First-principles data

formula, case, functional, remark, result
isolated Cu⁰–Kr⁰ atom pair, "lowest state found, E(AB) − E(A) − E(B)", scalar-relativistic ωB97M-V, not checked against measurements, pair interaction energy at an interatomic distance of 0.6 Å 937.5 eV; pair interaction energy at an interatomic distance of 0.7 Å 543.5 eV; pair interaction energy at an interatomic distance of 0.8 Å 306.1 eV; pair interaction energy at an interatomic distance of 0.9 Å 179.8 eV; pair interaction energy at an interatomic distance of 1 Å 110.1 eV; pair interaction energy at an interatomic distance of 1.1 Å 69.57 eV
isolated Kr⁰–Te⁰ atom pair, "lowest state found, E(AB) − E(A) − E(B)", scalar-relativistic CCSD(T), not checked against measurements, pair interaction energy at an interatomic distance of 0.4 Å 5238.8 eV; pair interaction energy at an interatomic distance of 0.45 Å 3709.4 eV; pair interaction energy at an interatomic distance of 0.5 Å 2717.0 eV; pair interaction energy at an interatomic distance of 0.6 Å 1570.6 eV; pair interaction energy at an interatomic distance of 0.7 Å 952.4 eV; pair interaction energy at an interatomic distance of 0.8 Å 580.6 eV
isolated Li⁰–Co⁰ atom pair, "lowest state found, E(AB) − E(A) − E(B)", scalar-relativistic r²SCAN, not checked against measurements; r2SCAN's free Co atom has a configuration that isn't the lowest in CCSD(T), pair interaction energy at an interatomic distance of 1.8 Å -0.901 eV; pair interaction energy at an interatomic distance of 2 Å -1.399 eV
isolated Ag⁰–La⁰ atom pair, "lowest state found, E(AB) − E(A) − E(B)", scalar-relativistic CCSD(T), not checked against measurements, pair interaction energy at an interatomic distance of 1.2 Å 109.9 eV; pair interaction energy at an interatomic distance of 1.3 Å 70.97 eV; pair interaction energy at an interatomic distance of 1.4 Å 46.30 eV; pair interaction energy at an interatomic distance of 2 Å 3.189 eV; pair interaction energy at an interatomic distance of 2.2 Å 0.460 eV; pair interaction energy at an interatomic distance of 2.4 Å -0.905 eV
isolated Ar⁰–Xe⁰ atom pair, "lowest state found, E(AB) − E(A) − E(B)", scalar-relativistic ωB97M-V, the same calculation in r2SCAN missed its lab check on noble gases' repulsion below 80 eV, pair interaction energy at an interatomic distance of 1.2 Å 96.01 eV; pair interaction energy at an interatomic distance of 1.3 Å 68.09 eV; pair interaction energy at an interatomic distance of 1.4 Å 49.07 eV; pair interaction energy at an interatomic distance of 1.5 Å 36.29 eV; pair interaction energy at an interatomic distance of 1.6 Å 27.36 eV; pair interaction energy at an interatomic distance of 1.8 Å 15.77 eV
isolated Sn⁰–Bi⁰ atom pair, "lowest state found, E(AB) − E(A) − E(B)", scalar-relativistic ωB97M-V, "not checked against measurements; lacks spin-orbit coupling, which matters here", pair interaction energy at an interatomic distance of 1.2 Å 151.0 eV; pair interaction energy at an interatomic distance of 1.3 Å 98.03 eV; pair interaction energy at an interatomic distance of 1.4 Å 64.07 eV; pair interaction energy at an interatomic distance of 1.5 Å 41.94 eV; pair interaction energy at an interatomic distance of 1.6 Å 27.28 eV; pair interaction energy at an interatomic distance of 1.8 Å 10.77 eV
isolated Mg⁰–Cl⁰ atom pair, "lowest state found, E(AB) − E(A) − E(B)", scalar-relativistic r²SCAN, not checked against measurements, pair interaction energy at an interatomic distance of 0.9 Å 80.99 eV; pair interaction energy at an interatomic distance of 1 Å 56.22 eV; pair interaction energy at an interatomic distance of 1.1 Å 39.27 eV; pair interaction energy at an interatomic distance of 1.2 Å 26.67 eV; pair interaction energy at an interatomic distance of 1.3 Å 17.12 eV; pair interaction energy at an interatomic distance of 1.4 Å 10.11 eV
isolated Rh⁰–Ir⁰ atom pair, "lowest state found, E(AB) − E(A) − E(B)", scalar-relativistic r²SCAN, not checked against measurements, pair interaction energy at an interatomic distance of 0.4 Å 7805.4 eV; pair interaction energy at an interatomic distance of 0.45 Å 5406.6 eV; pair interaction energy at an interatomic distance of 0.5 Å 3835.3 eV; pair interaction energy at an interatomic distance of 0.6 Å 2081.5 eV; pair interaction energy at an interatomic distance of 0.7 Å 1193.6 eV; pair interaction energy at an interatomic distance of 0.8 Å 693.5 eV